The Si-vacancy pair (Si_Zn–V_Zn) in ZnO (charge +1, spin 1/2, about C1 symmetry, nucleus: Zn with 4 O at 1.93 to 2.01 Å, 2.01 Å from the atom with the most spin) was studied in PBEsol on HSE06 geometries (remark: the isotropic part lacks core polarization), where its isotropic hyperfine coupling constant of ⁶⁷Zn equals -13.3 MHz and its b(⁶⁷Zn) (hyperfine convention A∥ = a + 2b) equals 2.56 MHz.
A missing Ga atom in monoclinic InGaZnO₄ (space group P2/m) (Ga and Zn ordered in rows, charge -2, spin 1/2, about Cs symmetry, nucleus: Zn with 4 O at 1.95 to 2.01 Å, 1.97 Å from the atom with the most spin, mean of 2 alike) was studied in HSE06 (remark: this charge is never the stable one; a lower, rearranged state exists; the state is in doubt; the isotropic part lacks core polarization), where its isotropic hyperfine coupling constant of ⁶⁷Zn equals -17.8 MHz and its b(⁶⁷Zn) (hyperfine convention A∥ = a + 2b) equals -1.76 MHz.